Compound	Symmetry	Case	Method	Remark	Substitution energy [eV]
tetragonal Pt2Ni2GeSi	P4mm, tetragonal	cobalt on the nickel site (Co(Ni)), 1/8 substitution	optB88-vdW	doubtful: it includes the strain energy of another functional's geometry	0.15
SrRh2SiGe	Cmme	Al substituting for Si, 1 in 6	PET-OMat-S (machine-learned potential)	-	0.26
orthorhombic CsNaTiO3 (cesium sodium titanium oxide)	Cmcm, orthorhombic	phosphorus on the oxygen site (P(O)) (6-fold site), 1/18 substitution	PBEsol	doubtful: it relaxed to a cell whose proportions differ from the given one's by over 8%	6.22
cubic Laves phase NbCr2	-	iridium on the chromium site (Ir(Cr)), 1/16 substitution	LDA	doubtful: it includes the strain energy of another functional's geometry	-0.85
4Hb-tantalum diselenide	-	iron on the tantalum site (Fe(Ta)) (site 2 of 2), 1/12 substitution	PET-OMat-S (machine-learned potential)	doubtful: it includes the strain energy of another functional's geometry	1.61
9R-barium ruthenate	R-3m, rhombohedral	bismuth on the barium site (Bi(Ba)) (site 2 of 2), 1/6 substitution	r2SCAN	-	5.00
MoO3-II	P21/m	Cd substituting for Mo, 1 in 8	r2SCAN+rVV10	-	10.32
HfWSi2C4	P3m1	Al substituting for Si (site 1 of 2), 1 in 8	PBEsol	-	0.70